Calculations on the (11-20) surface of In5NP4 (R3m) (6.1 Å film) with DFT-r2SCAN yield an average nearest-neighbor distance of 2.405 Å, a distance between the top and bottom atomic planes of the slab of 4.686 Å and a minimum distance between any two atoms of 2.076 Å.

Calculations on a sheet of rhombohedral Ti<sub>2</sub>PSe<sub>2</sub> (R-3m, no. 166) (1L) with rVV10 yield a ΔE<sub>f</sub> of -1.03 eV atom⁻¹.

With DFT-HSE06, we obtain for Sb substituting for Te (site 3 of 6) in MgCd2Zn3Te6 (Pm) (1 in 12) a theoretical maximum gap around the Fermi energy of 1.465 eV and a theoretical E<sub>gap</sub> (HOMO-LUMO) of 0.000 eV.

With DFT-HSE06, we obtain for a neutral C-site vacancy (V<sub>C</sub>) (site 1 of 3) in monoclinic HfZr<sub>4</sub>C<sub>5</sub> (C2/m, no. 12) (30-site supercell) a density of electronic states g(E) within roughly 0.4 eV on either side of the Fermi level of 0.110 states/eV per atom.

Calculations on monoclinic InGa<sub>3</sub>As<sub>2</sub>Sb<sub>2</sub> (C2, no. 5) with DFT (LDA) yield a theoretical E<sub>gap</sub> (HOMO-LUMO) of 0.054 eV.

Calculations on the (001) orthorhombic ZrCuSi surface (Pnma, no. 62) (10.8-Å-thick slab) with DFT-HSE06 yield a theoretical electronic band gap of 0.00 eV.

Calculations on Si substituting for C (site 2 of 3) in HfTi3Mo4C8 (P-1) (1 in 24) with DFT-r2SCAN yield a substitutional energy of 2.96 eV.

Calculations on the (110) tetragonal NbMoCr<sub>2</sub>C<sub>2</sub> surface (P4mm, no. 99) (8.6-Å-thick slab) with MACE-MPA-0 (machine-learned potential) yield a γ<sub>surf</sub> of 2.06 J m⁻².

Calculations on cubic NaBi<sub>2</sub> (Fd-3m, no. 227) with AM05 (remark: doubtful) yield a density of electronic states g(E) within roughly 0.4 eV on either side of the Fermi level of 0.549 states/eV per atom.

Calculations on monoclinic Ga<sub>6</sub>N<sub>5</sub>As (Cm, no. 8) with DFT-PBEsol yield a density of electronic states g(E) within roughly 0.4 eV on either side of the Fermi level of 0.046 states/eV per atom.

With DFT-PBEsol, we obtain for NbAgSe3 (100) (#63) (6.9 Å thick film) a γ<sub>surf</sub> of 0.72 J m⁻².

Calculations on a neutral Ga-site vacancy (V<sub>Ga</sub>) (site 2 of 3) in rhombohedral InGa<sub>3</sub>Al<sub>3</sub>N<sub>7</sub> (R3m, no. 160) (42-site supercell) with DFT-PBEsol yield a net spin magnetisation per cell of 3 μ_B and a maximum site-projected spin moment of 0.571 μ_B.

With DFT-PBEsol, we obtain for francium potassium aluminum chloride (Fr2KAlCl6) (Fm-3m, no. 225) (remark: doubtful) a direction-averaged hole mass m<sub>h</sub> (harmonic mean) of 2.359 m₀.

Calculations on a P atom occupying a C lattice site (P<sub>C</sub>) in tetragonal dititanium carbide (I4<sub>1</sub>/amd, no. 141) (1 in every 8 substituted) with DFT-r2SCAN yield a substitutional energy of 0.88 eV.

Calculations on tetragonal Y<sub>5</sub>RhPd<sub>4</sub> (P4/mmm, no. 123) with PET-OMat-S (machine-learned potential) yield a polycrystalline shear modulus in the Voigt-Reuss-Hill approximation of 31.43 GPa, a Young's modulus (Voigt–Reuss–Hill average) of 84.52 GPa, a single-crystal elastic constant C11 of 131.6 GPa, a single-crystal elastic constant C12 of 71.91 GPa, a single-crystal elastic constant C13 of 68.39 GPa and a single-crystal elastic constant C33 of 134.1 GPa.

With DFT-HSE06, we obtain for the (100) monoclinic In<sub>3</sub>BiSe surface (P2<sub>1</sub>/m, no. 11) (6.5-Å-thick slab) a theoretical electronic band gap of 0.00 eV.

With DFT-r2SCAN, we obtain for a neutral Cl vacancy (site 2 of 2) in Na2AgPbCl6 (R3) (30-atom cell, from the pure elements) an E<sub>form</sub> of 0.77 eV.

With DFT-HSE06, we obtain for ullmannite-type IrBiSe a threshold energy for strong absorption (10 per micrometer) of 1.881 eV, an optical reflectance for 589 nm light of 47.53 %, a real refractive index (589 nm) of 5.279, an extinction coefficient at 589 nm of 0.906, a real refractive index (193 nm) of 1.936 and an extinction coefficient at 193 nm of 2.445.

Calculations on tetragonal SrGeN<sub>2</sub> (I-42d, no. 122) with DFT-r2SCAN yield an electron effective mass m* of 0.30 m₀.

Calculations on the (001) surface of YNi4As2 (P42/mnm) (3.7 Å film) with MACE-MPA-0 (machine-learned potential) yield a γ<sub>surf</sub> of 1.35 J m⁻².

Calculations on a neutral Zr-on-Al antisite in ZrTa2AlC2 (P63/mmc) (48-atom cell, from the pure elements) with DFT-PBEsol yield an E<sub>form</sub> of 1.07 eV.

With DFT-HSE06, we obtain for a Te atom occupying a Se lattice site (Te<sub>Se</sub>) (next to 4 Zn) in rhombohedral Cd<sub>2</sub>Zn<sub>2</sub>SSe<sub>3</sub> (R3m, no. 160) (1 in every 12 substituted) a theoretical maximum gap around the Fermi energy of 1.612 eV and a theoretical E<sub>gap</sub> (HOMO-LUMO) of 1.612 eV.

Calculations on the (100) surface of MnAlSi (P4/nmm) (9.5 Å film) with MS-B86bl yield a density of electronic states g(E) within roughly 0.2 eV on either side of the Fermi level of 0.456 states/eV per atom, a spin polarization near E<sub>F</sub> of -3.29 % and a maximum site-projected spin moment of 2.839 μ_B.

Calculations on the (11-20) rhombohedral Pd<sub>2</sub>Te<sub>3</sub> surface (R-3, no. 148) (10.6-Å-thick slab) with BEEF-vdW (remark: doubtful: it includes the strain energy of another functional's geometry) yield a γ<sub>surf</sub> of 0.37 J m⁻².

Calculations on the (11-20) rhombohedral Ta<sub>2</sub>RuCoSi<sub>2</sub> surface (R-3m, no. 166) (5.9-Å-thick slab) with r2SCAN+rVV10 yield a density of electronic states g(E) within roughly 0.2 eV on either side of the Fermi level of 0.781 states/eV per atom.

With DFT-r2SCAN, we obtain for monoclinic Ni<sub>4</sub>ZnO<sub>5</sub> (C2/m, no. 12) (remark: not the ground state) an atomic volume of 9.3 Å³/atom.

With DFT-r2SCAN, we obtain for the (001) monoclinic PdPtAs<sub>4</sub> surface (P2<sub>1</sub>/c, no. 14) (9.0-Å-thick slab) a work function Φ of 5.13 eV.

With r2SCAN+rVV10, we obtain for a neutral Ti-site vacancy (V<sub>Ti</sub>) in tetragonal BaCa<sub>2</sub>Ti<sub>2</sub>H<sub>14</sub> (I4/mmm, no. 139) (38 atoms per supercell, pure elements as reference) an E<sub>form</sub> of 5.36 eV.

With DFT-r2SCAN, we obtain for the (11-20) surface of Nb4SnC2S (P-6m2) (8.1 Å film) a density of electronic states g(E) within roughly 0.2 eV on either side of the Fermi level of 0.614 states/eV per atom.

Calculations on the (001) orthorhombic AuIn surface (Cmcm, no. 63) (8.5-Å-thick slab) with DFT-HSE06 (remark: doubtful: it includes the strain energy of another functional's geometry) yield a γ<sub>surf</sub> of 0.79 J m⁻².

Calculations on a neutral S-site vacancy (V<sub>S</sub>) (site 3 of 3) in monoclinic Zn<sub>6</sub>S<sub>5</sub>Te (C2, no. 5) (36-site supercell) with DD-r2SCANH+SOC yield a theoretical maximum gap around the Fermi energy of 3.251 eV and a theoretical E<sub>gap</sub> (HOMO-LUMO) of 3.251 eV.

With PBEsol+DMFT, we obtain for the (001) monoclinic FePdSb<sub>4</sub> surface (P2<sub>1</sub>/c, no. 14) (6.4-Å-thick slab) a largest screened d-shell local moment in the paramagnetic phase of 0.763 μ_B, a maximum short-time (τ = 0) d-shell moment of 1.879 μ_B and a m*/m<sub>band</sub> of 1.640.